## aqueous [Cr(C5H7O2)(OH)(H2O)3]⁺, octahedral, quartet, ligand bound by 2 carbonyl O; ligand, in any protonation state: acetylacetonate
ωB97M-V/SMD//B3LYP-D4 with no outer waters results
Cr partial atomic charge (IAO): 1.51 e
intrinsic atomic orbital charge on the acetylacetonate ligand: -0.41 e
mean q_IAO per H₂O ligand: 0.16 e
hydroxide ligand IAO charge: -0.57 e
charge of the most positive hydrogen atom in the intrinsic atomic orbital basis: 0.442 e
unpaired spin population on the Cr atom: 2.91

## monoclinic Ga₂O₃, Gd at the Ga position (Gd_Ga), neutral defects on octahedrally coordinated Ga sites at 1×10²⁰ cm⁻³
r²SCAN + T-matrix and Boltzmann transport results
remark: this method missed its lab check; the longest shear waves are probably too slow
average phonon-defect scattering rate at 1 THz due to the mass difference only: 0.14 ns⁻¹

## amorphous In-Ga oxide (In:Ga = 1:2), 13 O atoms (those within 4 Å of the defect) at an O vacancy (charge 0; the missing O was bonded to 3 Ga; nearest metals Ga at 1.6 Å, Ga at 1.7 Å, Ga at 2.3 Å, Ga at 2.9 Å and Ga at 3.1 Å)
r2SCAN results
remark: not checked against measurements; a learned potential made the glass
initial-state contribution to the mean oxygen 1s binding-energy shift from the same atoms in the absence of the defect: -0.01 eV

## bare α-Al2O3(0001), ordered monolayer of the phosphonic acid C6H2F5O3P (R-PO(OH)2 → RPO3H* + H*, R = pentafluorophenyl, H* on a surface anion)
rev-vdW-DF2 results
remark: not checked against measurements; a small difference, which magnifies errors; at one density or more, protons moved, so the layer isn't quite the equation's product; at one density or more, includes a rearrangement of the surface
energy change per molecule added on taking the packing density from 2.04 to 2.56 per nm² (negative if energy is released): -5.5 eV
energy change per molecule added on taking the packing density from 2.56 to 3.41 per nm² (negative if energy is released): -2.1 eV

## Hf(NH₂)(HF)F₂ adsorbed on the Hf/N-terminated HfN(100) surface
r²SCAN+rVV10//rev-vdW-DF2 results
remark: the same calculation in rev-vdW-DF2 missed its lab check; some starts fell apart, so it may be short-lived
formation energy relative to Hf(s), HF(g), NH₃(g) and H₂(g): -6.97 eV

## gaseous GaMe3(thf), name: trimethyl(tetrahydrofuran)gallium
ωB97M-V//ωB97X-D3(BJ) results
remark: not checked against measurements; the ion is at best metastable
anion vertical detachment energy (anion consists of loosely bound fragments): 0.81 eV

## initially bare tetragonal SrTiO3(001), SrO-ended, after replacing 7.4 O per nm² by 2 F each, removal of one surface atom as SrF2(g), 1.21 nm² cell
RPBE//r²SCAN+rVV10 results
remark: not checked against measurements; a rebuilt layer, which a real surface needn't reach; an upper bound
ΔE_rem (minimum over sites found, any ligands supplied by the surface): 3.07 eV

## amorphous phase of In-Ga-Zn-O with 1:3:6 cation stoichiometry, Zn atom (with a share of the trapped electrons; neighbours O at 1.98 and 2.07 Å; H at 1.69 Å; nearest metal Ga at 2.58 Å; 1.67 Å from the defect) at an O vacancy with one H 2.9 Å away (charge -1; as H on metal; the missing O was bonded to 1 Ga and 3 Zn; the metals nearest to the vacant site are Zn at 1.7 Å, Ga at 1.7 Å, Zn at 1.7 Å, Zn at 2.6 Å and Zn at 2.9 Å)
HSE06 ΔSCF on r²SCAN geometries results
remark: not checked against measurements; a learned potential made the glass; metals trap two of the electrons, and in HSE06 such forms are almost never as stable as charge +1; without the cell's charged background, about 0.2 eV higher per unit of positive charge
zinc 2p core-level binding energy minus its mean value in the film without defects: 0.17 eV

## OsAl (Pm-3m), Mo on Al's site, rich limits set by the pure elements or spontaneous vacancies, ignoring other compounds
r2SCAN results
remark: not checked against measurements
Mo impurity formation energy in the Os-rich limit, referenced to bulk Mo: -0.49 eV
Mo impurity formation energy in the Al-rich limit, referenced to bulk Mo: 0.39 eV

## cubic Mo₃Al (#223), vacancy-mediated migration of La, occupying the Mo lattice site, associated with a missing Mo atom
optB86b-vdW on r²SCAN geometries results
remark: the same calculation in r2SCAN missed its lab check
Q at fixed vacancy concentration: 2.22 eV

## zinc-blende AlAs, vacancy–H defect pair (V_As–Hᵢ), charge -1, Cs symmetry, local vibrational mode: the highest of 5, mainly a stretch of Al-H
RPBE at r²SCAN's lattice results
remark: rough, as the stretch pulls hard on its neighbours
harmonic vibrational frequency (64-site supercell, single k-point): 1704 cm-1

## otherwise adsorbate-free AlN(10-10), reaction Zn(C2H5)2(g) + NH2* → NH(ZnC2H5)* + C2H6(g) (exchange with a surface group; the two bonds swap partners) at a surface Al atom, a neighbouring N is H-terminated, 1.23 nm² supercell
r²SCAN+rVV10 results
final length of the Zn-N bond formed in the reaction: 1.86 angstrom

## elementary step Rh(CH₂CHCH₂)(CH₂CHCH)* + * → Rh(CH₂CHCH₂)* + CH₂CHCH* on Rh(100)
rev-vdW-DF2 results
remark: this method missed its lab check
activation energy from the adsorbed reactant: 0.22 eV

## reaction [Co(NO₃)(H₂O)₅]²⁺ + NO₃⁻ ⇌ [Co(NO₃)₂(H₂O)₄]⁺ + H₂O in aqueous solution, ligand, in any protonation state: nitrate
LC-ωPBE-D3(BJ)/SMD//B3LYP-D4 with no outer waters results
remark: the same calculation in ωB97M-V/SMD missed its lab check; the method's mean absolute error on like measurements is 10.4 log units
log₁₀ K_bind (25 °C): 3.0

## Zr diffusion in bulk Cu
RPBE results
remark: the same calculation in r2SCAN missed its lab check
diffusion activation energy Q, including any defect formation: 1.38 eV

## the reaction CHCHCC* → CCHCC* + H* on Al/Ru-terminated RuAl(110)
harmonic transition-state theory on rev-vdW-DF2 results
remark: this method missed its lab check on barriers
log10 k_fwd (s⁻¹) at 200 °C: 6.7
log10 k_fwd (s⁻¹) at 300 °C: 7.8
log10 k_fwd (s⁻¹) at 400 °C: 8.7
log10 of the reverse reaction rate per site in s⁻¹ at unit coverages and 300 °C: 7.1